Computed values

Within ωB97X-D3(BJ), gaseous Rh(CH3C(O)O)Cl2 is found to have a dipole moment of 4.73 D.